{"formula": "tetragonal Al4Ge2La2Ni", "sg": "I4/mmm", "case": "substitutional Sr on the La site, 1-in-8 replacement", "xc": "PET-OMAD-S (machine-learned potential)", "substitution energy [eV]": 0.52}
{"formula": "triclinic AgBiP2S6", "sg": "P-1", "case": "substitutional Cl on the S site (site 2 of 6), 1-in-24 replacement", "xc": "HSE06 hybrid DFT", "remark": "doubtful: it includes the strain energy of another functional's geometry", "substitution energy [eV]": 0.88}
{"formula": "C15 Co2Ta", "case": "substitutional Cr on the Ta site, 1-in-8 replacement", "xc": "r2SCAN meta-GGA", "substitution energy [eV]": 0.39}
{"formula": "rhombohedral Br3RbTl", "sg": "R-3", "case": "substitutional Hg on the Tl site (site 1 of 2), 1-in-6 replacement", "xc": "r2SCAN+D3(BJ)-ATM", "remark": "doubtful", "substitution energy [eV]": 1.01}
{"formula": "rhombohedral MgY3Zn4", "sg": "R-3m", "case": "substitutional Mn on the Mg site, 1-in-4 replacement", "xc": "PET-OMat-S (machine-learned potential)", "substitution energy [eV]": 1.13}
{"formula": "Sr5Ga2Al3Sn", "sg": "P-6m2", "case": "Si substituting for Ga, 1 in 6", "xc": "DFT (PBEsol)", "substitution energy [eV]": -0.07}
{"formula": "TiRu6Al5", "sg": "C2/m", "case": "Cd substituting for Al (site 1 of 3), 1 in 15", "xc": "vdW-DF2", "remark": "doubtful: it includes the strain energy of another functional's geometry", "substitution energy [eV]": 3.24}
{"formula": "rhombohedral Mo7Ta", "sg": "R-3m", "case": "substitutional W on the Mo site (site 2 of 4), 1-in-28 replacement", "xc": "vdW-DF-cx", "remark": "doubtful: it includes the strain energy of another functional's geometry", "substitution energy [eV]": 0.01}
{"formula": "Pd3NiSi4", "sg": "Pm", "case": "Ge substituting for Si (site 2 of 4), 1 in 16", "xc": "HSE06 hybrid DFT", "substitution energy [eV]": 0.25}
{"formula": "orthorhombic B4HgO7", "sg": "Pmn2_1", "case": "substitutional Al on the Hg site, 1-in-4 replacement", "xc": "MACE-MPA-0 (machine-learned potential)", "substitution energy [eV]": -3.96}
{"formula": "purple plague (Al2Au)", "sg": "Fm-3m", "case": "substitutional Sc on the Au site, 1-in-16 replacement", "xc": "MACE-MPA-0 (machine-learned potential)", "substitution energy [eV]": 2.92}
{"formula": "tetragonal Au3CuIn2", "sg": "P4mm", "case": "substitutional Al on the In site (next to 6 Au and 4 Cu), 1-in-8 replacement", "xc": "DFT (PBEsol)", "substitution energy [eV]": -0.59}
{"formula": "monoclinic YZn9Zr2", "sg": "C2/m", "case": "substitutional Hf on the Zr site, 1-in-6 replacement", "xc": "r2SCAN+SOC", "remark": "doubtful: it includes the strain energy of another functional's geometry", "substitution energy [eV]": 0.27}
{"formula": "tetragonal Ni2Si2Zr", "sg": "I4/mmm", "case": "substitutional Re on the Ni site, 1-in-10 replacement", "xc": "r2SCAN meta-GGA", "substitution energy [eV]": 1.30}
{"formula": "cubic GeTa", "sg": "P2_13", "case": "substitutional Si on the Ge site, 1-in-16 replacement", "xc": "HSE06 hybrid DFT", "substitution energy [eV]": -0.26}
{"formula": "tetragonal F5H4K", "sg": "I4_1/a", "case": "substitutional Se on the F site (3-fold site), 1-in-20 replacement", "xc": "SevenNet-l3i5 (machine-learned potential)", "substitution energy [eV]": 4.72}
{"formula": "tetragonal Al5Ni2Zr", "sg": "I4/mmm", "case": "substitutional Hf on the Zr site, 1-in-5 replacement", "xc": "optB86b-vdW", "remark": "doubtful: it includes the strain energy of another functional's geometry", "substitution energy [eV]": 0.41}
{"formula": "red lead (O4Pb3)", "case": "substitutional P on the Pb site (3-fold site), 1-in-12 replacement", "xc": "DFT (PBEsol)", "substitution energy [eV]": -0.85}
{"formula": "trigonal PtS2Se2Ta", "sg": "P3m1", "case": "substitutional Fe on the Ta site, 1-in-4 replacement", "xc": "r2SCAN+rVV10", "substitution energy [eV]": 2.13}
{"formula": "MgCd7Te8", "sg": "Fmm2", "case": "As substituting for Te (site 1 of 4), 1 in 24", "xc": "r2SCAN-L", "remark": "doubtful: it includes the strain energy of another functional's geometry", "substitution energy [eV]": 1.60}
{"formula": "orthorhombic Hf2NbSi8Ti", "sg": "C222", "case": "substitutional Ta on the Hf site, 1-in-8 replacement", "xc": "HSE06 hybrid DFT", "substitution energy [eV]": -0.09}
{"formula": "hexagonal Al3FeSi2Y3", "sg": "P-62m", "case": "substitutional Ga on the Si site, 1-in-6 replacement", "xc": "DFT (PBEsol)", "substitution energy [eV]": 0.47}
{"formula": "hexagonal ScTi3", "sg": "P6_3/mmc", "case": "substitutional Lu on the Sc site, 1-in-6 replacement", "xc": "r2SCAN meta-GGA", "substitution energy [eV]": 0.26}
{"formula": "TaTe2Br2", "sg": "C2/m", "case": "I substituting for Te (4-fold site), 1 in 16", "xc": "r2SCAN+D3(BJ)", "substitution energy [eV]": -0.17}